Computed values

cubic rubidium calcium hydride in Pm-3m, No. 221 / PBEsol / hole effective mass (harmonic mean over directions): 1.324 m_e / polycrystalline shear modulus in the Voigt-Reuss-Hill approximation: 20.02 GPa / VRH Young's modulus: 47.72 GPa / stiffness matrix element C11: 56.39 GPa / stiffness matrix element C12: 10.56 GPa / stiffness matrix element C44: 18.29 GPa
Hf2Au3Cu, (110) slab, about 7 Å thick, with Ag for the outermost Au / PBEsol / electronic density of states near the Fermi level (within about 0.2 eV): 0.713 states/eV per atom
trigonal WAlC2 in P3m1, No. 156, Si-on-C substitution (next to 1 Al and 3 W), 1 in 18 / r2SCAN+rVV10 (remark: doubtful: it includes the strain energy of another functional's geometry) / energy of substitution: 1.39 eV
tetragonal ZrNi2Si2 in I4/mmm, No. 139, In-on-Si substitution, 1 in 10 / PET-OMAD-S (machine-learned potential) / energy of substitution: 2.49 eV
orthorhombic NbPd5Ag2 in Fmmm, No. 69 / PBEsol / electronic density of states near the Fermi level (within about 0.4 eV): 0.488 states/eV per atom
tetragonal tetratantalum hafnium pentacarbide in I4/mmm, No. 139, (1 1 0)-oriented surface, 8.9 Å film / PET-OMat-S (machine-learned potential) / surface formation energy: 1.23 J/m^2
rhombohedral Ca3PtZn8 in R-3m, No. 166 / HSE06 / electronic density of states near the Fermi level (within about 0.4 eV): 0.362 states/eV per atom
tetragonal Rb2HgGeSe4 in I-4, No. 82, (1 0 0)-oriented surface, 7.7 Å film / PBEsol / CBM depth below vacuum: 3.80 eV